Calculated properties

With DD-PBE0 on HSE06 geometries, we obtain for the Sn_Si–N_Si pair in c-Si (charge 0, spin 1/2, about C3v symmetry, nucleus: Si with 4 Si at 2.34 to 2.36 Å, 3.94 Å from the atom with the most spin, mean of 3 alike) an atomic spin population (Voronoi partitioning) of 0.025 electrons.
Calculations on the point defect P_Si in β-N4Si3 (charge 0, spin 1/2, about C1 symmetry, nucleus: Si with 4 N at 1.72 to 1.74 Å, 3.15 Å from the atom with the most spin) with DD-PBE0 on HSE06 geometries (remark: this charge is never the stable one) yield an atomic spin population (Voronoi partitioning) of 0.039 electrons.